First-principles data

formula & symmetry & system & theory & remark & result \\
\hline
amorphous In-Ga-Zn oxide (In:Ga:Zn = 1:4:1) & - & O atom (neighbours Ga at 1.85 Å (which has 3 O), Zn at 1.95 Å (4 O), In at 2.06 Å (6 O); 3.23 Å from the defect) at an O vacancy (charge 0; the missing O was bonded to 3 Ga; nearest metals Ga at 1.4 Å, Ga at 1.6 Å, Ga at 2.1 Å, Ga at 2.8 Å and Ga at 3.4 Å), 1 eV broadening, energy scale calibrated to ZnO's measured peak & r²SCAN with a full core hole & such values missed their lab check; a learned potential made the glass & oxygen K-edge photoabsorption onset (defined by σ reaching 0.25 Mb) 531.75 eV; center of gravity of the O K-edge absorption from 528 to 548 eV 538.87 eV; O K-edge XAS peak position (1st of 3 peaks) 535.9 eV; O K-edge absorption peak energy (2nd of 3 peaks) 539.2 eV; hν at O K-edge XAS peak 3 of 3 544.5 eV \\
amorphous mixed oxide of indium, gallium and zinc in the atomic proportions 4:1:1 & - & O atom (bonded to 2 In and 1 Ga; 2.48 Å from the defect) at an O vacancy (charge +2; the missing O was bonded to 2 In and 1 Ga; nearest metals Ga at 2.2 Å, In at 2.3 Å, In at 2.4 Å, Zn at 3.0 Å and In at 3.0 Å) & DFT (r2SCAN) & such values missed their lab check; a learned potential made the glass; includes a lasting rearrangement of the glass & ¹⁷O quadrupole coupling C_Q (eQV_zz/h) 4.95 MHz; EFG asymmetry parameter η 0.39 \\
α-cristobalite SiO2(101) with 4.9 single silanols per nm² & - & reaction O-GaMe2* + N2O → O-GaMe(OMe)* + N2 (oxidant's insertion; following O-H* + GaMe3 → O-GaMe2* + CH4; the grafted Ga is bonded to one O and one OH of the surface), 1.63 nm² cell & HSE06-D3(BJ)//r²SCAN+rVV10 with a CCSD(T) cluster correction & not checked against measurements & reaction barrier with respect to the adsorbed initial state 2.11 eV; transition-state energy relative to the separated reactants 1.85 eV; reverse energy barrier from the product state before desorption 5.41 eV; effective activation barrier E$_{eff}$ (maximum height of any state above any preceding state, desorption included) 2.11 eV \\
Mg segregant at the coincidence interface between Ir(111) and β-Si$_3$N$_4$(0001) & - & minimum-energy interstitial site, 1 solute atom/1.60 nm², supercell matching 25:3 surface cells, rotation θ = 30°, ε(Si$_3$N$_4$) = 3.2%, 3.2% & DFT (r2SCAN) & not checked against measurements; an idealized interface, with no sites tried inside the Si3N4 & segregation energy relative to a substitutional site in bulk Ir (negative = favorable segregation) -1.62 eV \\
monoclinic ZrO2 & P21/c & C on O's site next to Ti on Zr's site, charge +4, at a 3-fold site of O, C1 symmetry, local vibrational mode: the 2nd highest of 2, mainly a stretch of O-C & RPBE at r²SCAN's lattice & its lab check passed, but had no case like this; the structure may be metastable in r2SCAN & harmonic vibrational frequency 1270 cm-1 \\
zinc-blende GaAs & F-43m & Bi on Ga's site, in its lowest form at each charge & DD-r²SCAN & - & relaxation volume in charge state +1 with the Fermi level at the valence band maximum 22.0 Å3; trace of the relaxation volume tensor for q = +1, E$_F$ at the CBM 40.2 Å3; rate of change of the formation energy with equibiaxial tensile strain in (001), charge +1, Fermi level at the top of the valence band -118 meV/%; linear coefficient of E$_f$(ε) for uniaxial stress in the [110] direction, ε > 0 in tension, charge state +1, ε$_F$ at the VBM -58 meV/% \\
bcc W Σ5 (310)[001] symmetrical tilt grain boundary containing Mo & - & substitutional at W site, 1.26 solute atoms/nm² & PBEsol + Landauer transport & the same calculation in r2SCAN missed its lab check on pure metals' clean boundaries; may not be converged & added area-specific resistance vs. the undoped boundary -0.010 fΩ m²; resistance-area product 1.01 fΩ m²; average reflection probability R 49.1 %; conductance per area from the Landauer formula 0.4843 ×10¹⁵ S/m² \\
substitutional Be on the Ni site in amorphous Ni$_{50}$Ta$_{50}$ & - & site average & DFT (r2SCAN) & not checked against measurements; a learned potential made the glass; only 2 sites gave a value; sites were chosen for an easy hop of the host's atom & binding energy of the solute–V_Ni pair at neighbouring sites (positive = bound) -0.20 eV; barrier to jump into a neighbouring Ni vacancy 1.63 eV \\
cubic Pt & Fm$\bar{3}$m & freestanding 1.13-nm-thick (111)-oriented thin film, slab of 5 atomic layers, ordered Cl adlayer (7.5 atoms/nm²) on the top surface, 300 K, transport along [1$\bar{2}$1] & r²SCAN on rescaled PBEsol geometries & not checked against measurements; the adsorbed atoms are so close that they probably repel and overlap & ballistic conductance per unit width at E − E$_F$ = -0.2 eV 21.9 G₀/nm; ballistic conductance per unit width at E − E$_F$ = -0.1 eV 22.8 G₀/nm; ballistic conductance per unit width at E − E$_F$ = +0.1 eV 18.8 G₀/nm; ballistic conductance per unit width at E − E$_F$ = +0.2 eV 16.8 G₀/nm \\
cubic TiC & Fm$\bar{3}$m & one O atom captured by the Ti monovacancy, O coordinated by 5 Ti and 2 C, host C displaced from the lattice sites & DFT (r2SCAN) & - & O vibrational energy ħω (lowest of three modes, frozen host lattice) 51 meV; energy quantum of the second-highest of the three localised oxygen vibrations with the host held fixed 51 meV; energy of the highest of the three local vibrational modes of O in a frozen host lattice 61 meV \\
ZrO$_2$ on SiO$_2$ (both amorphous) & - & Si atom (bonded to 3 O at 1.66 to 1.70 Å and 1 Zr at 2.88 Å; 1.4 Å from the defect's centre; 0.9 Å into the amorphous SiO2 from the interface) at an O vacancy (charge 0; 0.3 Å into the amorphous ZrO2 from the interface) in a stack & PBEsol ΔSCF on HSE06 geometries & atoms' shifts narrowly missed their lab check; one small model of the interface; the frozen core made Si's shifts 12% too large in test molecules & defect-induced shift in the Si 2p binding energy of the same atom -1.28 eV; contribution of initial-state effects to the silicon 2p XPS shift compared with the same atom without the defect -0.76 eV; final-state term of ΔE$_B$(Si 2p) relative to the same atom in the defect-free model -0.52 eV \\
Si$_3$N$_4$ on polar Al$_{0.25}$Ga$_{0.75}$N surfaces & - & Ga atom (bonded to 4 N at 1.94 to 1.96 Å; 4.3 Å from the defect's centre; 5.9 Å into the Al0.25Ga0.75N from the interface at the metal face (0001) of Al0.25Ga0.75N) at interstitial H (charge +1; 3.9 Å into the Al0.25Ga0.75N from the interface at the metal face (0001) of Al0.25Ga0.75N) in a stack & PBEsol ΔSCF on HSE06 geometries & atoms' shifts narrowly missed their lab check; one small model of the interface & shift in the gallium 2p core-electron binding energy from its mean inside the pristine Al$_{0.25}$Ga$_{0.75}$N 0.25 eV; initial-state (IS) core-level shift ΔE$_{IS}$ of Ga 2p, with the mean binding energy inside the defect-free Al$_{0.25}$Ga$_{0.75}$N taken as zero 0.23 eV; contribution of final-state effects to the gallium 2p XPS peak shift from the mean position inside the Al$_{0.25}$Ga$_{0.75}$N without the defect 0.02 eV \\
gaseous Ta(OEt)5 & - & name: pentaethoxotantalum & binary-encounter-Bethe (BEB) theory on G0W0 levels//ωB97X-D3(BJ) & not checked against measurements & peak electron-impact TICS 43.9 Å²; E(σ$_{max}$) for electron-impact ionization 78 eV \\
BSG (Si$_{30}$B$_8$O$_{72}$, B:Si = 4:15) & - & one He atom & transition-state theory on r²SCAN+rVV10 & not checked against measurements; the glass is a bond-switching model; uncertain by an order of magnitude or more; a real film may be far more permeable & 5-cell median of log₁₀ permeability at 25 °C in the dilute limit, with permeability in mol·m/(m²·s·Pa) -16.7; 5-cell median of log₁₀ permeability at 200 °C in the dilute limit, with permeability in mol·m/(m²·s·Pa) -15.3; 5-cell median of log₁₀ permeability at 400 °C in the dilute limit, with permeability in mol·m/(m²·s·Pa) -14.6; 5-cell median of log₁₀ permeability at 900 °C in the dilute limit, with permeability in mol·m/(m²·s·Pa) -13.8 \\
the aqueous cleavage of the Ti-N bond of Ti(OH)3-NHTi(OH)3 (a cluster model of the oxidised surface of a nitride of Ti) by NH2OH (by its O) & - & 3 further explicit waters, etchant at 1 mol/L, a path on which the metal first binds the new group & ωB97M-V/SMD//B3LYP-D4 & this method missed its lab check; no saddle was found, so a constrained structure stands in for it; includes the metal's uptake of water; the metal may hold too few waters; forms with a further bridge, which can be much lower, were left out & E$_{el}$(TS2, Ti–N cleavage) − E$_{el}$(separated reactants) -90.3 kJ mol⁻¹ \\
amorphous mixed oxide of indium, gallium and zinc in the atomic proportions 5:1:3 & - & O atom (bonded to 2 In and 2 Zn at 1.99 to 2.27 Å) (the lower in coupling of 2 such), defect-free, melt-quenched sample 5 & LAK on r²SCAN geometries & such values missed their lab check; a learned potential made the glass & ¹⁷O quadrupole coupling C_Q (eQV_zz/h) -1.46 MHz \\
(110)-oriented ZnF$_2$ surface & - & top Zn atom (originally bonded to 5 F) carrying 1 OH (the surface has 1 F fewer), surface area of 1.65 nm² per cell & r²SCAN+rVV10 & - & Bader net atomic charge (NAC) of Zn 1.49 e; total Bader charge on the ligands -0.61 e; outward shift of the Zn atom 0.02 angstrom; shortest Zn-surface bond distance, d$_{min}$ 1.97 angstrom; remaining back-bond count of the Zn atom to the surface 4 \\
reconstructed amorphous Al$_2$O$_3$ with F & - & one impact of a neutral 50 eV Ar atom, at normal incidence onto a 0 K slab, aimed 0.1 Å from the highest Al, flight line 0.84 Å from F (1.3 Å above the top) and 0.10 Å from Al (at the top), depth below the top host atom, heights above it negative & r²SCAN molecular dynamics & one trajectory, not a mean; a learned potential made the glass & slab KE at t = 511.5 fs 8.53 eV \\
amorphous In-Zn oxide (In:Zn = 1:3) & - & O atom (bonded to 1 In and 3 Zn; 3.67 Å from the defect) at interstitial H (charge -1; as H on metal; nearest metals In at 1.8 Å, Zn at 2.5 Å, Zn at 2.6 Å, Zn at 2.7 Å and Zn at 3.2 Å) & DFT (r2SCAN) & such values missed their lab check; a learned potential made the glass; usually not the lowest form at this charge; the sign means little, as η is near 1 & ¹⁷O quadrupole coupling C_Q (eQV_zz/h) -1.54 MHz; EFG asymmetry parameter η 0.91 \\
Sc-doped polar orthorhombic Hf$_{0.75}$Zr$_{0.25}$O$_2$ (Pca2₁) with Sc on 12.5% of cation sites and charge-compensating vacancies on 3.12% of O sites & - & 0 GPa, one Hf$_{21}$Zr$_7$Sc$_4$O$_{62}$ quasirandom supercell, spatially uniform +P to −P switching, tetragonal pathway & DFT (PBEsol) & the same calculation in r2SCAN+rVV10 missed its lab check; real films switch at far lower fields & homogeneous-switching coercive field from the path's steepest slope, forward 6.0 MV/cm; backward intrinsic coercive field (maximum-slope estimate from the switching path) 5.5 MV/cm \\
amorphous Ga$_2$O$_3$ & - & Ga atom (bonded to 4 O; to 5 O without the defect; 2.27 Å from the defect) at an O vacancy holding two H (charge +2; as one H on metal and a hydroxyl; the missing O was bonded to 3 Ga; nearest metals Ga at 1.9 Å, Ga at 2.3 Å, Ga at 2.5 Å, Ga at 2.7 Å and Ga at 2.9 Å) & DFT (r2SCAN) & not checked against measurements; a learned potential made the glass; without the cell's charged background, about 0.2 eV higher per unit of positive charge; with the core hole its sign may differ & initial-state Ga 1s core-level binding energy shift relative to the Ga average in the defect-free film 0.47 eV; change in the atom's initial-state Ga 1s binding energy on introducing the defect 0.48 eV \\
ferroelectric o-phase (Pca21) Hf$_{0.5}$Zr$_{0.5}$O$_2$ (111) layer between two grounded Ru (0001) contacts & - & 6-cation-plane ordered-alloy film, hcp Ru electrodes strained to the film's in-plane lattice, abrupt monodomain model, P referenced to cubic fluorite, top electrode's interfacial plane replaced by W, polarization directed away from the top interface & LDA on r²SCAN+rVV10 geometries & not checked against measurements & E$_z$ in the film (+z along the out-of-plane polarization) 3.0 MV/cm \\
periodic bulk crystal of InF$_3$ & R-3c & etch reaction InF3(s) + H2O(g) → InF2(OH)(g) + HF(g) & RPBE//r²SCAN+rVV10 & only r2SCAN+rVV10 has a lab check's verdict & overall energy of reaction per atom etched 2.18 eV \\
In-Ga-O in the amorphous phase (In:Ga at. ratio 1:2) & - & O atom (bonded to 3 Ga at 1.88 to 1.96 Å), defect-free, melt-quenched sample 3 & r²SCAN with semicore states & such values missed their lab check; a learned potential made the glass & ¹⁷O quadrupole coupling C_Q (eQV_zz/h) 6.35 MHz \\
indium-doped rocksalt Zn$_{0.67}$Mg$_{0.33}$O, dopant site fraction 4.17%, compensating cation-vacancy site fraction 2.08% & - & zero pressure, one Zn$_{29}$Mg$_{16}$In$_2$O$_{48}$ SQS & r²SCAN+rVV10 & - & V per cation 19.22 Å3 \\
gaseous TaCl5(AsH3) & - & name: (arsine)pentachlorotantalum & binary-encounter-Bethe (BEB) theory on G0W0 levels//ωB97X-D3(BJ) & not checked against measurements & total ionisation cross section σ$_{ion}$ for 100 eV electrons 25.7 Å²; total ionisation cross section σ$_{ion}$ for 200 eV electrons 19.6 Å²; total ionisation cross section σ$_{ion}$ for 500 eV electrons 11.1 Å²; total ionisation cross section σ$_{ion}$ for 1000 eV electrons 6.65 Å² \\
Si$_2$H$_6$* dissociation into SiH$_3$SiH$_2$* and H* on the Si-terminated (112) surface of tetragonal MoSi$_2$ with 5.6 preadsorbed I atoms per nm² & - & in-plane cell area 1.24 nm² & harmonic transition-state theory on r²SCAN+rVV10//rev-vdW-DF2 & the same calculation in rev-vdW-DF2 missed its lab check on clean surfaces' barriers; the barrier may be far too high, as the path may not begin at the reactant's lowest pose; the surface itself rearranges; the layer rearranges into a higher form than its reference, and a lower one may exist; the search may have missed a lower arrangement of the layer & log10 of the reactive uptake coefficient at 300 °C, excluding site blocking by the layer -7.1 \\
Ga-Zn-O in the amorphous phase (Ga:Zn at. ratio 5:1) & - & O atom (neighbours Ga at 1.91 Å (which has 4 O), Ga at 1.92 Å (4 O), Ga at 1.95 Å (5 O); 1.63 Å from the defect) at an O vacancy (charge +2; the missing O was bonded to 2 Ga and 1 Zn; nearest metals Ga at 1.8 Å, Zn at 2.4 Å, Ga at 2.5 Å, Ga at 3.2 Å and Ga at 3.5 Å) & r²SCAN with half a core hole & such values missed their lab check; a learned potential made the glass & ΔE$_{onset}$ (O K-edge XAS, relative to the same atom without the defect) -0.33 eV; O K-edge XANES centroid shift (same atom, with defect minus without) -0.20 eV \\
Pb-doped InSb (F-43m, 4.5×10²⁰ cm⁻³, 3.12% of In sites substituted) & - & neutral dopants in a periodic supercell, lattice constants fixed at the undoped r2SCAN+rVV10 values, without SOC & LAK on r²SCAN geometries & not checked against measurements; its carriers are neither clearly free nor bound & net magnetic moment per dopant 0.87 μ_B; local magnetic moment of Pb 0.07 μ_B; spin moment on the atoms adjacent to Pb 0.46 μ_B \\
amorphous mixed oxide of indium, gallium and zinc in the atomic proportions 2:3:1 & - & Ga atom (bonded to 5 O at 1.85 to 2.02 Å), defect-free, melt-quenched sample 3 & LAK on r²SCAN geometries & such values missed their lab check; a learned potential made the glass & C_Q(⁷¹Ga) -11.9 MHz \\
the reactant complex of the gas-phase protolysis Rh(NH2)2Cl + NH3 → Rh(NH2)3 + HCl & - & singlet & ωB97M-V//ωB97X-D3(BJ) & not checked against measurements & relative enthalpy ΔH at 298 K (isolated reactants taken as zero) -70.9 kJ mol⁻¹ \\
4H-SiC & - & vacancy-F pair (V$_{\mathrm{Si}}$–F$_{\mathrm{i}}$), k configuration on the Si sublattice, M(q = -1) = 2 μ_B, M(q = -2) = 1 μ_B & DFT (r2SCAN) & the spin is unsure; the carrier changes its orbital on the way; such barriers missed their lab check, and real ones can be far lower & Marcus activation energy for electron capture by the defect in charge state -1 0.01 eV \\